Computed values

| formula | space group | case | method | remark | result |
|---|---|---|---|---|---|
| Sc2LaAlO6 | R3 | - | PBE | doubtful | harmonic average of the effective mass of holes over crystal directions 2.250 m_e |
| K₃TaNb₂O₉ | P4mm, no. 99 | - | LDA | - | harmonic average of the effective mass of holes over crystal directions 1.642 m_e |
| SnSi₇C₈ | P3m1, no. 156 | -1.2% biaxial strain in the (0001) plane | GFN1-xTB (tight binding) | - | harmonic average of the effective mass of holes over crystal directions 1.226 m_e; strain-induced change in total energy 5.216 meV/atom; avg. in-plane stress (+ = tension) -6.164 GPa |
| MgSnO₂ | P4mm, no. 99 | - | LDA | doubtful | harmonic average of the effective mass of holes over crystal directions 1.612 m_e |
| SiO₂ | C2, no. 5 | - | GLLB-SC | doubtful | harmonic average of the effective mass of holes over crystal directions 6.434 m_e |
| InGaAl2O6 | R3 | at 7.5 GPa | LDA | - | harmonic average of the effective mass of holes over crystal directions 1.794 m_e |
| Al₃PAs₂ | Cmc2₁, no. 36 | - | RPBE+D3(BJ) | - | harmonic average of the effective mass of holes over crystal directions 0.349 m_e |
| Ga₃AlPAs₃ | R3m, no. 160 | -1% biaxial strain in the (0001) plane | PBE+D4 | - | harmonic average of the effective mass of holes over crystal directions 0.148 m_e |
| Mo2SSe3 | - | sheet, +1.6% biaxial strain in its plane | GFN1-xTB (tight binding) | - | harmonic average of the effective mass of holes over crystal directions 1.577 m_e; strain-induced change in total energy 4.898 meV/atom; average in-plane stress (tensile positive) 1.480 N/m |
| HfZr₃O₈ | C2/c, no. 15 | - | PBE | doubtful | harmonic average of the effective mass of holes over crystal directions 1.742 m_e |
| ScBiO₃ | R32, no. 155 | - | LDA | - | harmonic average of the effective mass of holes over crystal directions 0.787 m_e |
| BaLuO₂I | Cmcm, no. 63 | - | r2SCAN+D3(BJ) | doubtful | harmonic average of the effective mass of holes over crystal directions 1.544 m_e |